Calculated properties

Compound; Space group; Case; Functional; Remark; Substitution energy E_sub [eV]
triclinic GeSi5; No. 2; P_Ge center, 1/4 substitution; PBEsol; -; 0.1
rhombohedral ordered Ga0.5Al1.5O3; No. 146; Zn_Ga center, 1/4 substitution; PBE; doubtful: it includes the strain energy of another functional's geometry; 2.9
trigonal ReMoS3Se; No. 156; P_Se center, (0001)-oriented, in-plane biaxial strain of -3%, 1 of 4 sites doped; PET-MAD-S 1.6 (machine-learned potential); doubtful: it includes the strain energy of another functional's geometry; -0.5
orthorhombic ordered Ge0.75Si0.25O2; No. 47; Sb_Ge center (site 3 of 3), 1/12 substitution; r2SCAN; -; 3.7
FeNiCu; P3m1; Pt substituting for Fe, 1 in 9; PBEsol; -; -0.5
gamma-P3N5; -; Ge_P center (4-fold site), 1/12 substitution; PET-OMat-S (machine-learned potential); -; 2.9
trigonal Hf2Si3C5; No. 156; Zr_Hf center (site 1 of 2), 1/8 substitution; WC; doubtful: it includes the strain energy of another functional's geometry; 0.2
cubic CoVSi; No. 216; Fe_Co center, 1/16 substitution; PET-OMat-S (machine-learned potential); -; 0.4
hexagonal Mo3TaS8; No. 187; Re_Mo center (site 1 of 2), 1/9 substitution; r2SCAN+rVV10; doubtful: it includes the strain energy of another functional's geometry; 1.7
trigonal Al2InSrAs; No. 156; Sb_As center, 1/6 substitution; rev-vdW-DF2; -; 0.4
tetragonal potassium niobate; -; Rb-for-K substitution, 1 in every 8 substituted; PBEsol; -; 0.4
delta-TiH2; -; Mn_Ti center, 1/8 substitution; PBEsol; -; 1.6
monoclinic ordered Si0.5Ge0.5; No. 8; Al_Si center (site 2 of 4), 1/16 substitution; PET-OMat-S (machine-learned potential); -; 0.2
orthorhombic Mg3CaH8; No. 71; Ga_Mg center (site 1 of 2), 1/6 substitution; RPBE; doubtful; 2.2
tetragonal PbS2; No. 140; Br_S center, 1/16 substitution; PET-OMAD-S (machine-learned potential); -; 0.2
tetragonal Pb2CSe2; No. 119; As_C center, 1/5 substitution; PBE+D3(BJ); -; -2.6